Computed values

The etch step (*Si)2(*SiH)SiH + Cl2(g) → (*Si)2SiHCl + *SiHCl (Cl2 breaking the Si-Si dimer bond) on silicon (100)-(2×1) with a single hydrogen on each dimer atom (1.18 nm² surface cell) was studied in HSE06-D3(BJ)//r2SCAN+rVV10 (remark: r2SCAN+rVV10 missed its lab check on barriers; a lower path may exist), where its ΔE‡ relative to the adsorbed state equals 0.50 eV, its ETS relative to the separated reactants equals 0.27 eV, its reverse barrier equals 3.76 eV and its max_(i<j) (Ej − Ei) along the reaction path equals 0.50 eV.
The etch step (*O)2Si(OH)2 + H2O(g) + H2O(g) → (*O)Si(OH)3 + *OH + H2O(g) (H2O breaking the Si-O back bond, with a second H2O as the proton's relay; once the site has reacted with 1 H2O) on a-SiO2 (4.1 OH/nm²) (initial d(Si-O) = 1.61, 1.63, 1.63, 1.63 Å at the reacting Si, 1.63 Å bond broken, cell area 1.45 nm²) was studied in RPBE//r2SCAN+rVV10 (remark: r2SCAN+rVV10 missed its lab check on barriers; a barrierless path may exist; one patch of a glass that a learned potential made; one site of one small amorphous model; the surface is metastable, as it has a lower form), where its intrinsic activation barrier (referenced to the adsorbed reactants) equals 1.71 eV, its ETS (relative to separated reactants) equals 1.03 eV and its reverse barrier height measured from the adsorbed product state equals 1.14 eV.